Q: What does DFT-r2SCAN give for an O atom (bonded to 1 In, 1 Ga and 2 Zn; to 1 Ga and 2 Zn without the defect; 3.08 Å from the defect) at an O vacancy (charge 0; the missing O was bonded to 1 Ga and 2 Zn; nearest metals Ga at 1.4 Å, Zn at 1.5 Å, Zn at 2.1 Å, Zn at 3.1 Å and In at 3.5 Å) in a-In–Ga–Zn–O with cation ratio In:Ga:Zn = 2:1:3 (remark: such values missed their lab check; a learned potential made the glass)?
A: The oxygen-17 quadrupolar coupling C_Q is 3.52 MHz and the asymmetry parameter of the nuclear quadrupole interaction is 0.37.

Task: estimate the DFT-r2SCAN result for an O atom (bonded to 1 In and 2 Ga; 3.71 Å from the defect) at an O vacancy holding one H (charge -1; as H on metal; the missing O was bonded to 1 In and 3 Ga; nearest metals Ga at 1.7 Å, Ga at 1.9 Å, Ga at 2.2 Å, In at 2.5 Å and Ga at 3.4 Å) in amorphous InGaO_x (In/Ga = 1/2) (remark: such values missed their lab check; a learned potential made the glass; it may ionize in a larger cell; metals trap two of the electrons, and in HSE06 such forms are almost never as stable as charge +1).
Answer: oxygen-17 quadrupolar coupling C_Q 5.39 MHz and asymmetry parameter of the nuclear quadrupole interaction 0.61

Task: estimate the HSE06 on r²SCAN geometries result for an O atom (bonded to 2 Ga and 1 Zn; 3.81 Å from the defect) at interstitial H (charge -1; as H on metal; nearest metals Zn at 1.7 Å, Zn at 1.7 Å, Ga at 2.6 Å, Ga at 3.0 Å and Zn at 3.4 Å) in amorphous GaZnO_x (Ga/Zn = 1/1) (remark: such values missed their lab check; a learned potential made the glass; the structure isn't a minimum in HSE06; usually not the lowest form at this charge).
Answer: oxygen-17 quadrupolar coupling C_Q 5.77 MHz

Q: What does LAK on r²SCAN geometries give for an O atom (bonded to 1 In and 2 Ga; 3.04 Å from the defect) at interstitial H (charge -1; as a hydroxyl; nearest metals Ga at 2.4 Å, Ga at 2.7 Å, In at 2.7 Å, Ga at 2.8 Å and In at 3.2 Å) in amorphous InGaO_x (In/Ga = 1/5) (remark: such values missed their lab check; a learned potential made the glass; it may ionize in a larger cell; metals trap two of the electrons, and in HSE06 such forms are almost never as stable as charge +1; the sign means little, as η is near 1)?
A: The oxygen-17 quadrupolar coupling C_Q is -4.09 MHz.